When FeSi2 in Cmce (at 6 GPa) is calculated with HSE06 (remark: doubtful: two programs disagree under PBEsol), the average electron effective mass is 2.66 m0.

We ran r²SCAN+rVV10 on Pb4AtI7 in Cm and found that its average electron effective mass is 0.33 m0.

We ran sX-LDA on low cristobalite (silica) (+2.25% shear strain between [001] and [100]) and found that its average electron effective mass is 0.55 m0. In experiments on SiO2 (amorphous), the electron mass is 0.5 m_e (film, tunnelling effective mass, thermally grown thin oxide, Fowler-Nordheim tunnelling).

When sodium niobate (NaNbO3) in Pm-3m (at 8 GPa) is calculated with WC (remark: doubtful), the average electron effective mass is 0.38 m0.